Q: What does ωB97M-V/SMD//B3LYP-D4 give for the cleavage of the Si–O bond by aqueous OH⁻ in the SiF3-OSi(OH)F2 cluster model of SiO2 (associative attack at 1 molar etchant, with 3 more water molecules included explicitly) (remark: this method missed its lab check)?
A: The ΔG‡ at 25 °C (maximum rise in G from the reactants or any prior minimum) is 61.5 kJ mol⁻¹ and the per-bond log10 TST rate (rate in s⁻¹) for 1 M etchant at T = 25 °C is 2.0.

Task: estimate the ωB97M-V/C-PCM//B3LYP-D4 result for the aqueous cleavage of the Si-C bond of Si(OH)3-C≡CH (a cluster model of a low-k film, as made or after a plasma) by acid hydrolysis with H3O⁺ (3 further explicit waters, etchant at 1 mol/L, associative path) (remark: this method missed its lab check; probably too high, as the hydronium must stay beside the bond).
Answer: ΔG‡ at 25 °C (maximum rise in G from the reactants or any prior minimum) 155.5 kJ mol⁻¹ and per-bond log10 TST rate (rate in s⁻¹) for 1 M etchant at T = 25 °C -14.4

Task: estimate the LC-ωPBE-D3(BJ)/SMD//B3LYP-D4 result for the Si–C bond-breaking reaction of Si(OH)3-CH2CH2SiH3 (a cluster modeling SiC or SiCO) with HF2⁻ in water (explicit solvation by 3 extra waters, 1 molar etchant, direct channel, not via an adduct) (remark: this method missed its lab check).
Answer: ΔG‡ at 25 °C (maximum rise in G from the reactants or any prior minimum) 166.4 kJ mol⁻¹ and per-bond log10 TST rate (rate in s⁻¹) for 1 M etchant at T = 25 °C -16.4

Task: estimate the r²SCAN-D4/SMD//B3LYP-D4 result for the aqueous cleavage of the Ti-O bond of Ti(OH)2F-OTi(OH)3 (a cluster model of TiO2) by HF2⁻ (3 further explicit waters, etchant at 1 mol/L, an alternative to the lowest path found, a path on which the metal first binds the new group) (remark: this method missed its lab check; the metal has fewer neighbors than in many solids, so may react far more easily than its film; the metal may hold too few waters; ωB97M-V's barriers on metals are below measured ones; forms with a further bridge, which can be much lower, were left out).
Answer: ΔG‡ at 25 °C (maximum rise in G from the reactants or any prior minimum) 65.4 kJ mol⁻¹

Q: What does ωB97M-V/C-PCM//B3LYP-D4 give for Si(GeH3)3-H + HF (Si-H cleavage in water, SiGe cluster model) (associative attack at 1 molar etchant, with 3 more water molecules included explicitly) (remark: this method missed its lab check)?
A: The ΔG‡ at 25 °C (maximum rise in G from the reactants or any prior minimum) is 104.1 kJ mol⁻¹ and the per-bond log10 TST rate (rate in s⁻¹) for 1 M etchant at T = 25 °C is -5.4.

Task: estimate the ωB97M-V/SMD//B3LYP-D4 result for Si–Ge bond oxidation in SiH2(GeH3)-GeH3 (SiGe model cluster) by aqueous ClO⁻ (extra explicit H2O: 3, etchant: 1 M, path: alternative to the lowest found, mechanism: one-step oxidation) (remark: this method missed its lab check; ωB97M-V's barriers for Ge and SiGe are far above those from measured etch rates).
Answer: ΔG‡ at 25 °C (maximum rise in G from the reactants or any prior minimum) 66.2 kJ mol⁻¹

Task: estimate the PBE0-D3(BJ)/SMD//B3LYP-D4 result for the aqueous cleavage of the Hf-N bond of Hf(NH2)3-NHHf(NH2)3 (a cluster model of a nitrogen-rich nitride of Hf) by HF2⁻ (3 additional explicit H₂O, etchant at 1 mol L⁻¹, path starting with binding of the new group at the metal center) (remark: this method missed its lab check; the metal has fewer neighbors than in many solids, so may react far more easily than its film; the metal may hold too few waters; ωB97M-V's barriers on metals are below measured ones; forms with a further bridge, which can be much lower, were left out).
Answer: ΔG‡ at 25 °C (maximum rise in G from the reactants or any prior minimum) 48.8 kJ mol⁻¹ and per-bond log10 TST rate (rate in s⁻¹) for 1 M etchant at T = 25 °C 4.2

Q: What does ωB97M-V/C-PCM//B3LYP-D4 give for the H3PO4-mediated splitting of the Al–O bond in the Al(OH)2(H2O)-OSi(OH)3 cluster model of aluminum silicate in aqueous media (3 additional explicit H₂O, etchant at 1 mol L⁻¹, path starting with binding of the new group at the metal center) (remark: this method missed its lab check; the metal has fewer neighbors than in many solids, so may react far more easily than its film; the metal may hold too few waters; ωB97M-V's barriers on metals are below measured ones; forms with a further bridge, which can be much lower, were left out)?
A: The ΔG‡ at 25 °C (maximum rise in G from the reactants or any prior minimum) is 49.1 kJ mol⁻¹ and the per-bond log10 TST rate (rate in s⁻¹) for 1 M etchant at T = 25 °C is 4.2.

Q: What does PBE0-D3(BJ)/SMD//B3LYP-D4 give for the breaking of the Ge-O bond in a cluster model of GeO2, Ge(OH)F2-OGe(OH)3, by aqueous H2O2 along a pathway that preserves the latter's O-O bond (associative attack at 1 molar etchant, with 3 more water molecules included explicitly) (remark: this method missed its lab check)?
A: The ΔG‡ at 25 °C (maximum rise in G from the reactants or any prior minimum) is 34.4 kJ mol⁻¹ and the per-bond log10 TST rate (rate in s⁻¹) for 1 M etchant at T = 25 °C is 6.8.

Q: What does LC-ωPBE-D3(BJ)/SMD//B3LYP-D4 give for cleavage of the Si–C bond in Si(OSiH3)3-CH3, a molecular model of low-k organosilicate glass, by aqueous H3PO4 (explicit solvation by 3 extra waters, 1 molar etchant, direct channel, not via an adduct) (remark: this method missed its lab check)?
A: The ΔG‡ at 25 °C (maximum rise in G from the reactants or any prior minimum) is 189.5 kJ mol⁻¹ and the per-bond log10 TST rate (rate in s⁻¹) for 1 M etchant at T = 25 °C is -20.4.

Q: What does ωB97M-V/SMD//B3LYP-D4 give for Sc–O bond cleavage in Sc(OH)F(H2O)-OSc(OH)2(H2O) (a cluster model of Sc2O3) by HF together with H3O⁺ in aqueous solution (reactants plus 3 explicit H2O, preformed etchant complex conc. 1 M, incoming group attaches to the metal first) (remark: this method missed its lab check; the metal has fewer neighbors than in many solids, so may react far more easily than its film; the metal may hold too few waters; ωB97M-V's barriers on metals are below measured ones; forms with a further bridge, which can be much lower, were left out)?
A: The ΔG‡ at 25 °C (maximum rise in G from the reactants or any prior minimum) is 52.7 kJ mol⁻¹ and the common logarithm of the transition-state theory (TST) rate per bond per second with 1 molar pre-associated etchant at 25 °C is 3.6.

Task: estimate the ωB97M-V/C-PCM//B3LYP-D4 result for cleavage of the Si–C bond in Si(OSiH3)2(OH)-CH3, a molecular model of low-k organosilicate glass, by aqueous HF (plus 3 explicit H2O, etchant conc. 1 M, proceeding associatively on a path other than the lowest found) (remark: this method missed its lab check).
Answer: ΔG‡ at 25 °C (maximum rise in G from the reactants or any prior minimum) 180.4 kJ mol⁻¹

Q: What does ωB97M-V/SMD//B3LYP-D4 give for the aqueous cleavage of the B-O bond of [B(OH)3-OSiH3]⁻ (a cluster model of borosilicate glass) by H3PO4 (3 further explicit waters, etchant at 1 mol/L, dissociative path) (remark: this method missed its lab check)?
A: The ΔG‡ at 25 °C (maximum rise in G from the reactants or any prior minimum) is 35.8 kJ mol⁻¹ and the per-bond log10 TST rate (rate in s⁻¹) for 1 M etchant at T = 25 °C is 6.5.

Task: estimate the ωB97M-V/SMD//B3LYP-D4 result for the silicon nitride wet-etch step in which aqueous F⁻ with NH4⁺ breaks the Si-N bond of the model cluster SiF3-NHSiH3 (microsolvated by 3 additional H2O, c(preassociated etchant) = 1 mol/L, associative path) (remark: this method missed its lab check; ωB97M-V's Si-N barriers are far below those from measured etch rates).
Answer: ΔG‡ at 25 °C (maximum rise in G from the reactants or any prior minimum) 37.3 kJ mol⁻¹ and common logarithm of the transition-state theory (TST) rate per bond per second with 1 molar pre-associated etchant at 25 °C 6.3

Task: estimate the LC-ωPBE-D3(BJ)/SMD//B3LYP-D4 result for the aqueous reaction Si(OH)3-OH + HCl (Si-O bond cleavage) (direct reaction with 1 molar preassociated etchant, no adduct formed, 3 added explicit waters, not the lowest path identified) (remark: this method missed its lab check).
Answer: ΔG‡ at 25 °C (maximum rise in G from the reactants or any prior minimum) 75.6 kJ mol⁻¹

Q: What does r²SCAN-D4/SMD//B3LYP-D4 give for HF attack on an Al(OH)2(H2O)-NHAl(OH)2(H2O) cluster representing AlN with Al–N bond rupture in aqueous medium (3 additional explicit H₂O, etchant at 1 mol L⁻¹, path starting with binding of the new group at the metal center) (remark: this method missed its lab check; the metal has fewer neighbors than in many solids, so may react far more easily than its film; the metal may hold too few waters; ωB97M-V's barriers on metals are below measured ones; forms with a further bridge, which can be much lower, were left out)?
A: The ΔG‡ at 25 °C (maximum rise in G from the reactants or any prior minimum) is 47.9 kJ mol⁻¹ and the per-bond log10 TST rate (rate in s⁻¹) for 1 M etchant at T = 25 °C is 4.4.

Q: What does LC-ωPBE-D3(BJ)/SMD//B3LYP-D4 give for aqueous Si–N bond cleavage by H3PO4 at a SiF-NH corner site of the Si4(NH)6 cage model of silicon nitride (other corners H-terminated) (associative attack at 1 molar etchant, with 3 more water molecules included explicitly) (remark: this method missed its lab check; ωB97M-V's Si-N barriers are far below those from measured etch rates)?
A: The ΔG‡ at 25 °C (maximum rise in G from the reactants or any prior minimum) is 21.0 kJ mol⁻¹ and the per-bond log10 TST rate (rate in s⁻¹) for 1 M etchant at T = 25 °C is 9.1.

Q: What does ωB97M-V/SMD//B3LYP-D4 give for NH2O⁻ attack on cluster-modeled low-k organosilicate (SiF3-CH3) in water with Si-C bond rupture (associative attack at 1 molar etchant, with 3 more water molecules included explicitly) (remark: this method missed its lab check)?
A: The ΔG‡ at 25 °C (maximum rise in G from the reactants or any prior minimum) is 123.8 kJ mol⁻¹, the per-bond log10 TST rate (rate in s⁻¹) for 1 M etchant at T = 25 °C is -8.9 and the log_10 of the second-order transition-state theory rate constant per bond in M⁻¹ s⁻¹ (25 °C, dilute limit) is 1.3.

Q: What does LC-ωPBE-D3(BJ)/SMD//B3LYP-D4 give for the reaction of the SiGe oxide model cluster Ge(OH)2F-OSiH3 with HF and H3O⁺ in water that breaks the Ge–O bond (microsolvated by 3 additional H2O, c(preassociated etchant) = 1 mol/L, associative path) (remark: this method missed its lab check)?
A: The ΔG‡ at 25 °C (maximum rise in G from the reactants or any prior minimum) is 43.0 kJ mol⁻¹ and the common logarithm of the transition-state theory (TST) rate per bond per second with 1 molar pre-associated etchant at 25 °C is 5.3.

Task: estimate the r²SCAN-D4/SMD//B3LYP-D4 result for the H3PO4-mediated splitting of the Ti–O bond in the Ti(OH)3-OSi(OH)3 cluster model of titanium silicate in aqueous media (3 additional explicit H₂O, etchant at 1 mol L⁻¹, path starting with binding of the new group at the metal center) (remark: this method missed its lab check; the metal has fewer neighbors than in many solids, so may react far more easily than its film; the metal may hold too few waters; ωB97M-V's barriers on metals are below measured ones; forms with a further bridge, which can be much lower, were left out).
Answer: activation free energy at 25 °C (largest rise from the reactants or any earlier minimum, on or off the pathway) 48.2 kJ mol⁻¹ and per-bond log10 TST rate (rate in s⁻¹) for 1 M etchant at T = 25 °C 4.4

Q: What does LC-ωPBE-D3(BJ)/SMD//B3LYP-D4 give for Si–O bond scission by OH⁻(aq) in the As-doped oxide cluster model SiF3-OAs(OH)2 (etchant conc. 1 M, 3 added explicit waters, 2nd alternate to the lowest path located, associative type) (remark: this method missed its lab check)?
A: The ΔG‡ at 25 °C (maximum rise in G from the reactants or any prior minimum) is 62.5 kJ mol⁻¹.

Task: estimate the DLPNO-CCSD(T)/CBS//B3LYP-D4 plus ωB97M-V/SMD solvation result for the cleavage of the Si–N bond by aqueous HF2⁻ in the Si(OH)3-NHBH2 cluster model of SiBN (associative attack at 1 molar etchant, with 3 more water molecules included explicitly) (remark: this method missed its lab check; ωB97M-V's Si-N barriers are far below those from measured etch rates).
Answer: ΔG‡ at 25 °C (maximum rise in G from the reactants or any prior minimum) 67.3 kJ mol⁻¹ and per-bond log10 TST rate (rate in s⁻¹) for 1 M etchant at T = 25 °C 1.0

Task: estimate the ωB97M-V/SMD//B3LYP-D4 result for the aqueous cleavage of the Si-Br bond of Si(SiH3)3-Br (a cluster model of silicon after a halogen's etch) by HO2⁻ (keeping its O-O bond) (plus 3 explicit H2O, etchant conc. 1 M, proceeding associatively on a path other than the lowest found) (remark: this method missed its lab check; rough, as a constrained structure stands in for a saddle).
Answer: ΔG‡ at 25 °C (maximum rise in G from the reactants or any prior minimum) 34.1 kJ mol⁻¹

Q: What does r²SCAN-D4/SMD//B3LYP-D4 give for the oxidation of the Si–Ge bond in SiGe (modeled by the cluster SiH2(GeH3)-GeH3) by H2O2 combined with HF in aqueous solution (one-step oxidation by 1 molar preassociated etchant with 3 added explicit waters) (remark: this method missed its lab check; ωB97M-V's barriers for Ge and SiGe are far above those from measured etch rates)?
A: The ΔG‡ at 25 °C (maximum rise in G from the reactants or any prior minimum) is 81.1 kJ mol⁻¹ and the common logarithm of the transition-state theory (TST) rate per bond per second with 1 molar pre-associated etchant at 25 °C is -1.4.